| crystal | symmetry | method | result |
|---|---|---|---|
| Gd2Au2GaP | P-6m2 | DFT-r2SCAN | volume 21.3 Å³ per atom |
| ordered Ba<sub>0.5</sub>Ca<sub>0.5</sub>Hf<sub>0.5</sub>Zr<sub>0.5</sub>O<sub>3</sub> | I-4 | DFT-r2SCAN | formation energy -3.65 eV per atom |